{"formula": "[Au(C2H8NO)(OH)(H2O)2]³⁺(aq)", "case": "square planar, singlet, ligand bound by 1 amine N, protonated at alcohol O ×2; ligand, in any protonation state: ethanolamine", "xc": "B3LYP-D4/C-PCM with no outer waters", "remark": "a structure keeps a stray imaginary mode", "bond length from Au to the ligand's amine N [Å]": 2.031, "bond length from Au to hydroxide [Å]": 1.975, "shortest bond length from Au to water [Å]": 2.050, "longest bond length from Au to water [Å]": 2.060}
{"formula": "WI* dissociation to W* and I* on the Si-terminated (112) surface of tetragonal WSi2", "xc": "harmonic transition-state theory on r²SCAN+rVV10//rev-vdW-DF2", "remark": "the same calculation in rev-vdW-DF2 missed its lab check on barriers", "log10 of the forward rate constant in s⁻¹ (200 °C)": -6.0, "log10 of the forward rate constant in s⁻¹ (300 °C)": -2.8, "log10 of the forward rate constant in s⁻¹ (400 °C)": -0.5, "log10 of the backward rate constant in s⁻¹ (300 °C, per site at unit coverages)": 6.5}
{"formula": "elementary step SiH3OH* + * → SiH3* + OH* on Mo(111)", "xc": "harmonic transition-state theory on RPBE//rev-vdW-DF2", "remark": "it probably has a faster way to split; only an estimate, as no saddle converged", "log10 of the forward rate constant in s⁻¹ (200 °C)": 12.0, "log10 of the forward rate constant in s⁻¹ (300 °C)": 12.2, "log10 of the forward rate constant in s⁻¹ (400 °C)": 12.4, "log10 of the backward rate constant in s⁻¹ (300 °C, per site at unit coverages)": 1.2, "log10 of the reaction probability per collision from the gas (300 °C)": 0.0}
{"formula": "the reaction CH3C(C)CCH2* → CH3CC* + CH2C* on Ru/Si-terminated CsCl-type RuSi(110)", "xc": "rev-vdW-DF2", "remark": "this method missed its lab check", "activation barrier from the adsorbed reactant [eV]": 1.13}
{"formula": "Zn–Re pair (neutral atoms, isolated)", "case": "most stable electronic state found", "xc": "scalar-relativistic r²SCAN", "energy of the next electron configuration found above the lowest (1.2 Å apart) [eV]": 0.54, "energy of the next electron configuration found above the lowest (1.3 Å apart) [eV]": 0.09, "energy of the next electron configuration found above the lowest (1.4 Å apart) [eV]": 0.56, "energy of the next electron configuration found above the lowest (1.6 Å apart) [eV]": 0.73, "energy of the next electron configuration found above the lowest (1.8 Å apart) [eV]": 0.14, "energy of the next electron configuration found above the lowest (2 Å apart) [eV]": 0.38}
{"formula": "aqueous [Hf(CO3)(OH)2(H2O)3]", "case": "pentagonal bipyramidal, singlet, ligand bound by 2 O; ligand, in any protonation state: carbonate", "xc": "B3LYP-D4/C-PCM with no outer waters", "O-H bond length of the most positive H [Å]": 0.972, "zero-point energy [kJ/mol]": 298.7, "coordination number of Hf": 7}
{"formula": "MnP-type PdSi(010) roughened by a half-monolayer strip of its own atoms between two straight steps", "case": "about 12.3 Å between adjacent steps, 137 Å² simulation cell area", "xc": "LAK + Boltzmann transport", "remark": "the same calculation in r2SCAN missed its lab check on pure metals", "diffuseness 1 - p of electron scattering (share of drift momentum lost, 0 if specular)": 0.763, "added resistivity times thickness per surface of a thick film (averaged over current directions) [μΩ cm nm]": 17.28, "added resistivity times thickness per surface of a thick film (current along [100], parallel to the steps) [μΩ cm nm]": 10.68, "added resistivity times thickness per surface of a thick film (current along [001], across the steps) [μΩ cm nm]": 23.77}
{"formula": "the gas-phase protolysis SiF4 + HCl → SiClF3 + HF", "xc": "PW6B95-D3(BJ)//ωB97X-D3(BJ)", "reaction enthalpy at 298 K [kJ/mol]": 55.0}
{"formula": "gas-phase ligand exchange between SiH(CH3)3 and Zn(C2H5)2 to form SiH(CH2CH3)(CH3)2 and Zn(C2H5)(CH3)", "xc": "transition-state theory with Eckart tunneling on PBE0-D3(BJ)//ωB97X-D3(BJ)", "remark": "not checked against measurements", "log10 of the rate constant in cm³ molecule⁻¹ s⁻¹ (100 °C, high-pressure limit)": -40.9, "log10 of the rate constant in cm³ molecule⁻¹ s⁻¹ (200 °C, high-pressure limit)": -35.5, "log10 of the rate constant in cm³ molecule⁻¹ s⁻¹ (300 °C, high-pressure limit)": -32.0, "log10 of the rate constant in cm³ molecule⁻¹ s⁻¹ (400 °C, high-pressure limit)": -29.5}
{"formula": "HfF4 (amorphous)", "case": "reaction Hf(NMe2)* + F* + Ga(NMe2)3(g) → Hf(NMe2)2* + GaF(NMe2)2(g) at a top Hf atom (originally bonded to 6 F), 1.39 nm² surface cell", "xc": "rev-vdW-DF2//r²SCAN+rVV10", "remark": "not checked against measurements; one site of one small amorphous model", "reaction energy of the ligand's uptake [eV]": 0.46}
{"formula": "InGaZnO4 in the amorphous state", "case": "O atom (bonded to 2 In, 1 Ga and 1 Zn; 2.61 Å from the defect) at an O vacancy holding two H (charge 0; as two H on metals; the missing O was bonded to 3 In and 1 Zn; nearest metals Zn at 1.9 Å, In at 2.2 Å, In at 2.2 Å, In at 2.3 Å and Zn at 3.0 Å)", "xc": "r²SCAN", "remark": "not checked against measurements; a learned potential made the glass; with the core hole its sign may differ", "initial-state O 1s binding-energy shift (relative to its element's mean in the defect-free film) [eV]": 0.08, "initial-state O 1s binding-energy shift (relative to the same atom without the defect) [eV]": 0.01}
{"formula": "extra H atom at an interstitial site in a stack of monoclinic HfO2(001) between TaC(001) electrodes", "case": "3.8 Å into the electrode, measured from interface 2, 7.5×10¹³/cm²", "xc": "HSE", "remark": "one site in one model; only its sign was checked against measurements", "shift of the electron barrier (positive if the effective work function rises) [eV]": 0.01}